crystal, case, theory, remark, result
gas-phase reaction AlMe2(OMe) → AlHMe2 + HCHO, -, ωB97M(2)//PBE0-D3(BJ), not checked against measurements, reaction enthalpy at 298 K 223.1 kJ/mol
gas-phase reaction Al(CH3CH(CH2)CH3)2(CH3) → Al(CH3CH(CH2)CH3)(CH3CHCH2)(CH3) + CH3, -, ωB97M-V//PBE0-D3(BJ), not checked against measurements, reaction enthalpy at 298 K 320.3 kJ/mol
bimolecular gas-phase insertion step SiH₂ + SiH₃CH₃ → CH₃SiH₂SiH₃, -, CCSD(T)//ωB97X-D3(BJ), -, reaction enthalpy at 298 K -221.7 kJ/mol
gas-phase reaction CH3CH2SH + Si(OCH3)(OSiH3)3 → Si(OH)(OSiH3)3 + CH3CH2SCH3, second reactant: a molecular model of a methoxy group; surface modeled: silica, PW6B95-D3(BJ)//ωB97X-D3(BJ), not checked against measurements, reaction enthalpy at 298 K -42.2 kJ/mol
gas-phase oxidative-addition pathway from Pt(CH₂CHCH₂)₂ + H₂ to PtH₂(CH₂CHCH₂)₂, -, PW6B95-D3(BJ)//ωB97X-D3(BJ), the same calculation in ωB97M-V missed its lab check on transition metals' reaction enthalpies, reaction enthalpy at 298 K 46.5 kJ/mol
gas-phase reaction Al(N(CH3)2)2Cl → Al(N(CH3)2)Cl + N(CH3)2, -, CCSD(T)//PBE0-D3(BJ), not checked against measurements, reaction enthalpy at 298 K 384.5 kJ/mol
gas-phase reaction SiH(NMe2)3 → Si(NMe2)2 + HNMe2, -, ωB97M-V//PBE0-D3(BJ), not checked against measurements, reaction enthalpy at 298 K 195.1 kJ/mol; Gibbs energy of reaction at 298 K and 1 bar 144 kJ/mol; Gibbs energy of reaction at 500 K and 1 bar 107 kJ/mol; Gibbs energy of reaction at 700 K and 1 bar 70 kJ/mol
gas-phase oxidative addition Rh(acac)(cod) + HI → RhH(acac)(cod)I, "acac: acetylacetonate, cod: 1,5-cyclooctadiene", PW6B95-D3(BJ)//ωB97X-D3(BJ), the same calculation in ωB97M-V missed its lab check on transition metals' reaction enthalpies, reaction enthalpy at 298 K -29.8 kJ/mol
the gas-phase insertion MoH2Cp2 + SiF2 → MoH(SiHF2)Cp2, -, r²SCAN-D4//ωB97X-D3(BJ), the same calculation in ωB97M-V missed its lab check on transition metals' reaction enthalpies, reaction enthalpy at 298 K -207.8 kJ/mol
"Ir(acac) + HI → IrH(acac)I (oxidative addition, gas phase)", acac: acetylacetonate, CCSD(T)//ωB97X-D3(BJ), the same calculation in ωB97M-V missed its lab check on transition metals' reaction enthalpies, reaction enthalpy at 298 K -284.5 kJ/mol
gas-phase ligand exchange SiHCl3 + Al(N(CH3)2)3 → SiHCl2N(CH3)2 + Al(N(CH3)2)2Cl, -, ωB97M-V//ωB97X-D3(BJ), not checked against measurements, reaction enthalpy at 298 K -66.7 kJ/mol; Gibbs energy of reaction at 100 °C and 1 bar -78.0 kJ/mol; Gibbs energy of reaction at 200 °C and 1 bar -80.7 kJ/mol; Gibbs energy of reaction at 300 °C and 1 bar -83.3 kJ/mol; Gibbs energy of reaction at 400 °C and 1 bar -85.8 kJ/mol
gas-phase reaction HN(CH3)2 → CH3NHCH2 + H, -, r²SCAN-D4//PBE0-D3(BJ), not checked against measurements, reaction enthalpy at 298 K 364.4 kJ/mol
gas-phase reaction SeH2 → Se + H2, -, r²SCAN-D4//PBE0-D3(BJ), not checked against measurements, reaction enthalpy at 298 K 213.1 kJ/mol
gas-phase reaction ZnH(nPr) → ZnH2 + propene, -, r²SCAN-D4//PBE0-D3(BJ), not checked against measurements, reaction enthalpy at 298 K 97.7 kJ/mol
gas-phase reaction CH2NCCH → CHCNCH + H, -, RPBE//PBE0-D3(BJ), -, reaction enthalpy at 298 K 383.3 kJ/mol
gas-phase reaction Si(vinyl)(NMe2)3 → SiH(NMe2)3 + C2H2, -, r²SCAN-D4//PBE0-D3(BJ), not checked against measurements, reaction enthalpy at 298 K 195.0 kJ/mol